Q: What does HSE06 hybrid DFT give for Pt on Al's site in GaAl3P4 (P-43m) (an ordered alloy) (remark: a charge may not be stable)?
A: The highest stable charge is 2 e.

Q: What does DD-RSH-CAM give for a substitutional Ge impurity at the Al site (Ge_Al) in tetragonal ordered AlSb₀.₅As₀.₅ (P4̄m2) (atomically ordered alloy) (remark: a further charge may be stable; this method missed its lab check)?
A: The highest stable charge is 1 e and the lowest stable charge is 0.00 e.

Task: estimate the DD-RSH-CAM result for a substitutional Fe impurity at the Al site (Fe_Al) in tetragonal ordered In₀.₅Al₀.₅P (P4̄m2) (remark: this method missed its lab check).
Answer: highest stable charge 0.00 e and lowest stable charge -1 e

Q: What does HSE06 hybrid DFT give for Ru at an interstitial site (Ruᵢ) in CdTe (cadmium telluride) (remark: a lower state may be missing; a charge may not be stable; this method missed its lab check)?
A: The highest stable charge is 2 e.

Task: estimate the r²SCAN+rVV10 with HSE06 band edges result for a substitutional Ba impurity at the Sb site (Ba_Sb) in stibnite Sb₂S₃ (4c site, 6-fold coordinated by sulfur, average site–S distance 2.84 Å) (remark: this method missed its lab check).
Answer: highest stable charge 1 e and lowest stable charge -1 e

Task: estimate the DD-RSH-CAM result for a substitutional Be impurity at the Ti site (Be_Ti) in rhombohedral Pb₂ZrTiO₆ (lead zirconium titanium oxide) (R3m) (remark: a further charge may be stable).
Answer: highest stable charge 0.00 e and lowest stable charge -2 e

Task: estimate the r²SCAN+rVV10 with HSE06 band edges result for a substitutional Al impurity at the Pb site (Al_Pb) in rock salt PbSe (Fm3̄m) (remark: this method missed its lab check).
Answer: highest stable charge 1 e and lowest stable charge 0.00 e

Task: estimate the r²SCAN+rVV10 with HSE06 band edges result for Mg on Al's site in Al4Sb3As (P-43m) (an ordered alloy) (remark: this method missed its lab check).
Answer: highest stable charge 0.00 e and lowest stable charge -1 e